First-principles data

- monoclinic La₂Ti₂SiO₉ [C2/m], Mn-for-Ti substitution (Mn_Ti) (site 1 of 2), substitution level 1/4: r²SCAN+rVV10 (remark: doubtful: it includes the strain energy of another functional's geometry) substitution energy 3.67 eV
- rock salt MgO, Au-for-Mg substitution (Au_Mg), substitution level 1/16: HSE06 hybrid DFT (remark: doubtful: it includes the strain energy of another functional's geometry) substitution energy 8.31 eV
- NbS3-I [P-1], Ge substituting for S (site 4 of 6), 1 in 24: r²SCAN+rVV10 substitution energy 2.68 eV
- tetragonal W₄Ag [I4/m], Pd-for-Ag substitution (Pd_Ag), substitution level 1/5: PET-OMAD-S (machine-learned potential) substitution energy -1.16 eV
- TiTaAlC [P-6m2], B substituting for C, 1 in 8: HSE06 hybrid DFT substitution energy 0.86 eV
- orthorhombic Ba₂Ag₃Al₄Sn [C222], In-for-Al substitution (In_Al) (site 3 of 3), substitution level 1/12: DFT (PBEsol) substitution energy -0.18 eV
- tetragonal Pd₂AuZn [P4/mmm], Hg-for-Au substitution (Hg_Au), substitution level 1/8: r2SCAN meta-GGA substitution energy -0.26 eV
- HfTi7N8 [C2/m], Zr substituting for Ti (site 4 of 4), 1 in 21: HSE06 hybrid DFT (remark: doubtful: the cells may differ in a second way, such as a distortion that only some of them made, so their differences needn't come from the stated change) substitution energy 0.31 eV
- hexagonal Ta₂Fe₃Ga [P6₃/mmc], Hg-for-Ga substitution (Hg_Ga), substitution level 1/6: HSE06 hybrid DFT (remark: doubtful: it includes the strain energy of another functional's geometry) substitution energy 2.14 eV
- rhombohedral CdCN₂ [R-3m], Hf-for-Cd substitution (Hf_Cd), substitution level 1/8: DFT-LDA (remark: doubtful: it includes the strain energy of another functional's geometry) substitution energy -2.07 eV
- triclinic In₇As₆Sb [P1], Te-for-As substitution (Te_As) (site 5 of 6), substitution level 1/12: r²SCAN+D3(BJ)+SOC (remark: doubtful: it includes the strain energy of another functional's geometry) substitution energy 0.52 eV
- monoclinic In₃Ga₅Se₆S₂ [Pm], Al-for-Ga substitution (Al_Ga) (site 4 of 5), substitution level 1/10: rVV10 substitution energy -0.51 eV
- VCo3 [Pm-3m], As substituting for Co, 1 in 24: r2SCAN meta-GGA substitution energy -0.41 eV
- Mg2Cd5STe6 [Cm], Se substituting for Te (site 5 of 6), 1 in 12: DFT (PBEsol) substitution energy -0.43 eV
- tetragonal Cu₂HgSnTe₄ [I-42m], Mn-for-Hg substitution (Mn_Hg), substitution level 1/4: DFT-LDA (remark: doubtful: it includes the strain energy of another functional's geometry) substitution energy 0.58 eV
- trigonal Pd₆SnTe₂ [P31m], Cl-for-Te substitution (Cl_Te), substitution level 1/12: r2SCAN meta-GGA (remark: doubtful: it includes the strain energy of another functional's geometry) substitution energy 0.47 eV
- scrutinyite (PbO₂), S-for-O substitution (S_O), substitution level 1/16: DFT-LDA (remark: doubtful: it includes the strain energy of another functional's geometry) substitution energy 2.76 eV
- AuAg7 [Fm-3m], Pt substituting for Ag (next to 12 Ag), 1 in 28: AM05 (remark: doubtful: it includes the strain energy of another functional's geometry) substitution energy 0.03 eV
- LaTaN2O [P21/m], C substituting for N (4-fold site), 1 in 12: HSE06 hybrid DFT substitution energy 4.21 eV
- monoclinic YPd₄Zn₈ [C2/m], Al-for-Zn substitution (Al_Zn) (12-fold site), substitution level 1/16: PET-OMat-S (machine-learned potential) substitution energy -0.44 eV
- monoclinic As₂Se₃ [C2/m], Cu-for-As substitution (Cu_As) (6-fold site), substitution level 1/12: DFT-LDA (remark: doubtful: it includes the strain energy of another functional's geometry) substitution energy 0.88 eV
- orthorhombic Pt₂Al [Pnma], Cd-for-Al substitution (Cd_Al), substitution level 1/8: DFT (PBEsol) substitution energy 2.24 eV
- rhombohedral In₅Al₃As₄Sb₄ [R3m], Ge-for-Sb substitution (Ge_Sb) (site 4 of 4), substitution level 1/12: HSE06 hybrid DFT (remark: doubtful: it includes the strain energy of another functional's geometry) substitution energy 1.07 eV
- rhombohedral HfCoPtIn [R3m], Ge-for-In substitution (Ge_In), substitution level 1/8: r2SCAN meta-GGA substitution energy 0.44 eV